DFT results

Q: What does MACE-MPA-0 (machine-learned potential) give for FeCoPd₂ in I-4m2?
A: The elastic stiffness constant C44 is 97.32 GPa and the Poisson's ratio νH in the Hill approximation is 0.350.

Task: estimate the r2SCAN result for LaLuO₃ in P3m1.
Answer: elastic stiffness constant C44 68.36 GPa

Q: What does EAM (force field) give for Co₂AgTi in P-6m2?
A: The elastic stiffness constant C44 is 43.25 GPa, the Poisson's ratio νH in the Hill approximation is 0.344, the longitudinal sound speed in the polycrystalline material is 4.993 km s⁻¹, the shear sound speed (polycrystalline) is 2.437 km s⁻¹ and the θD^el is 335.2 K.

Task: estimate the PBE result for YScN₂ in P4/mmm.
Answer: elastic stiffness constant C44 138.4 GPa

Task: estimate the PET-OMAD-S (machine-learned potential) result for La2Sc2Si3 in P-6m2.
Answer: elastic stiffness constant C44 0.70 GPa

Task: estimate the PET-OMat-S (machine-learned potential) result for TaTiAl₁₀ in P312.
Answer: elastic stiffness constant C44 78.86 GPa

In the lab, Pt (Fm-3m) shows a C44 of 76.5 GPa (fcc).
Task: estimate the PBEsol result for Pt in Fm-3m.
Answer: elastic stiffness constant C44 78.34 GPa

Task: estimate the Stillinger-Weber (force field) result for Cd₄HgS₅ in I-4.
Answer: elastic stiffness constant C44 42.90 GPa

Task: estimate the PET-OMat-S (machine-learned potential) result for NbP in P-6m2 (on the lattice of MoP).
Answer: elastic stiffness constant C44 247.7 GPa, Poisson's ratio νH in the Hill approximation 0.292, longitudinal sound speed in the polycrystalline material 8.031 km s⁻¹, shear sound speed (polycrystalline) 4.356 km s⁻¹ and θD^el 593.5 K

Task: estimate the PET-MAD-S 1.6 (machine-learned potential) result for In6N5P in P3m1.
Answer: elastic stiffness constant C44 38.83 GPa, Poisson's ratio νH in the Hill approximation 0.336, Vickers hardness predicted by an empirical model 6.661 GPa, longitudinal sound speed in the polycrystalline material 5.261 km s⁻¹, shear sound speed (polycrystalline) 2.616 km s⁻¹ and θD^el 340.2 K

Task: estimate the SevenNet-l3i5+D3(BJ) (machine-learned potential) result for Mg₇S₅Se₂ in I-4m2.
Answer: elastic stiffness constant C44 23.25 GPa, Poisson's ratio νH in the Hill approximation 0.366, longitudinal sound speed in the polycrystalline material 5.650 km s⁻¹, shear sound speed (polycrystalline) 2.596 km s⁻¹ and θD^el 305.0 K

Task: estimate the MACE-MPA-0+D3(BJ) (machine-learned potential) result for Hf₃PtS₃Se₅ in P3m1.
Answer: elastic stiffness constant C44 7.76 GPa and Poisson's ratio νH in the Hill approximation 0.289

Task: estimate the PET-OMat-S (machine-learned potential) result for CdZnS₂ in P3m1.
Answer: elastic stiffness constant C44 20.94 GPa

Task: estimate the PET-OMAD-S (machine-learned potential) result for WSeO₆ in P4mm.
Answer: elastic stiffness constant C44 38.84 GPa

Task: estimate the PBEsol result for Cd4S3Te in P3m1.
Answer: elastic stiffness constant C44 12.73 GPa, Poisson's ratio νH in the Hill approximation 0.371, longitudinal sound speed in the polycrystalline material 3.793 km s⁻¹, shear sound speed (polycrystalline) 1.715 km s⁻¹ and θD^el 192.0 K

Measurements on CuCl (sphalerite, F-43m) find a Debye temperature of 240 K (300 K). Measurements on CuCl (zincblende, F-43m) find a Poisson's ratio of 0.396 (Hill average from single-crystal stiffnesses, ultrasonic pulse), a longitudinal speed of sound of 3.512 km/s (Hill average from single-crystal stiffnesses, ultrasonic pulse) and a transverse speed of sound of 1.456 km/s (Hill average from single-crystal stiffnesses, ultrasonic pulse).
Task: estimate the CHGNet 0.3.0 (machine-learned potential) result for beta-CuCl.
Answer: elastic stiffness constant C44 8.47 GPa, Poisson's ratio νH in the Hill approximation 0.401, longitudinal sound speed in the polycrystalline material 4.207 km s⁻¹, shear sound speed (polycrystalline) 1.711 km s⁻¹ and θD^el 213.5 K

Q: What does SevenNet-0 (machine-learned potential) give for In₃AlO₆ in R3?
A: The elastic stiffness constant C44 is 59.84 GPa, the Poisson's ratio νH in the Hill approximation is 0.323, the longitudinal sound speed in the polycrystalline material is 6.167 km s⁻¹, the shear sound speed (polycrystalline) is 3.151 km s⁻¹ and the θD^el is 459.0 K.

Q: What does PET-MAD-S 1.6 (machine-learned potential) give for CaMgS₂ in P4/mmm?
A: The elastic stiffness constant C44 is 40.20 GPa, the Poisson's ratio νH in the Hill approximation is 0.221, the longitudinal sound speed in the polycrystalline material is 7.059 km s⁻¹, the shear sound speed (polycrystalline) is 4.224 km s⁻¹ and the θD^el is 507.7 K.

Task: estimate the MACE-MPA-0 (machine-learned potential) result for GeTi₂SnO₆ in P4/mmm.
Answer: elastic stiffness constant C44 60.97 GPa

Task: estimate the SevenNet-0 (machine-learned potential) result for LiAgO in P-42m.
Answer: elastic stiffness constant C44 3.80 GPa

Task: estimate the PET-OMat-S (machine-learned potential) result for In₄AlP₃Sb₂ in R3m.
Answer: elastic stiffness constant C44 21.93 GPa, Poisson's ratio νH in the Hill approximation 0.290, Vickers hardness predicted by an empirical model 3.581 GPa, longitudinal sound speed in the polycrystalline material 4.127 km s⁻¹, shear sound speed (polycrystalline) 2.243 km s⁻¹ and θD^el 242.6 K

Q: What does PBEsol give for Hg₂SSe in P-4m2 (remark: doubtful)?
A: The elastic stiffness constant C44 is 20.25 GPa, the Poisson's ratio νH in the Hill approximation is 0.390, the longitudinal sound speed in the polycrystalline material is 3.062 km s⁻¹, the shear sound speed (polycrystalline) is 1.301 km s⁻¹ and the θD^el is 145.4 K.

Task: estimate the MACE-MPA-0 (machine-learned potential) result for Mg₆SeTe₅ in P3m1.
Answer: elastic stiffness constant C44 10.46 GPa, Poisson's ratio νH in the Hill approximation 0.352, longitudinal sound speed in the polycrystalline material 3.917 km s⁻¹, shear sound speed (polycrystalline) 1.872 km s⁻¹ and θD^el 195.5 K

Q: What does PET-MAD-S 1.6 (machine-learned potential) give for Cs₂AgScCl₆ in P4/mmm?
A: The elastic stiffness constant C44 is 9.27 GPa, the Poisson's ratio νH in the Hill approximation is 0.264, the longitudinal sound speed in the polycrystalline material is 3.333 km s⁻¹, the shear sound speed (polycrystalline) is 1.889 km s⁻¹ and the θD^el is 202.0 K.